Compound & Space group & Theory & Sr 4d contribution to N(EF) in states per eV per Sr atom & La 5d contribution to N(EF) in states per eV per La atom & La 4f contribution to N(EF) in states per eV per La atom & Sn 5s contribution to N(EF) in states per eV per Sn atom & Sn 5p contribution to N(EF) in states per eV per Sn atom & Se 4p contribution to N(EF) in states per eV per Se atom \\
\hline
La1 Se5 Sn1 Sr2 & Cmc21, No. 36 & r²SCAN+rVV10 & 0.042 & 0.097 & 0.017 & 0.64 & 0.085 & 0.21 \\